According to AM05, CaAu2In (space group Fm-3m) has a lowest zone-centre optic mode frequency (negative when imaginary) of 57.64 cm^-1.